formula	case	method	remark	result
gaseous SnCp⁻	triplet, rearranged, anion of: (cyclopentadienyl)tin	ωB97X-D3(BJ)	-	ZPVE 2.226 eV
monoclinic (P21/c) Hf0.5Zr0.5O2 with Ti on 6.25% of the cation sites	clamped to the polar phase's (111) plane at -2% biaxial strain, in its own lowest orientation, one quasi-random Hf15Zr15Ti2O64 cell	GGA-PBEsol	not checked against measurements; the monoclinic phase is strongly distorted	smallest of the three pseudocubic lattice parameters 5.025 Å; middle pseudocubic lattice parameter 5.135 Å; maximum pseudocubic lattice parameter 5.340 Å
β-Si3N4 (0001) facet functionalized with NH2 at 6.0/nm² and NH at 6.0/nm²	N atom (in C7H13N2Zr; bonded to 2 H and Zr; donating an H bond to N) of the adsorbed product of the step N-Zr(C5H5)(NMe2)2* + NH3 → N-Zr(C5H5)(NH2)(NMe2)* + HNMe2 (earlier: ZrCp(NMe2)3 binds at N-H and loses NMe2 as HNMe2), at a coverage of 0.67/nm²	HSE06 ΔSCF on r2SCAN+rVV10 geometries	its lab check passed, but had no case like this; the product may have lower forms	N 1s binding energy (referenced to the vacuum level of the adsorbate-free surface, calibrated to one measured line) 401.30 eV; N 1s binding energy shift relative to the substrate peak 0.86 eV
gas-phase dissociation CoCl(tmeda) → CoCl + tmeda	tmeda: tetramethylethylenediamine	ωB97M-V//ωB97X-D3(BJ)	not checked against measurements; the double hybrid and the other functionals disagree	energy required to break the bond at T = 0 K 2.14 eV